DFT results

TiAl [P4/mmm], free-standing 0.95 nm diameter [001] nanowire, indices of the four-atom cell, 18 atoms per repeat, as Al9Ti9, in a competing spin state with moments of up to 1.05 μB that sum to 3.91 μB by RPBE on rescaled r2SCAN geometries -> energy per 18-atom cell relative to the spin state with moments of up to 1.11 μB summing to 4.73 μB 0.010 eV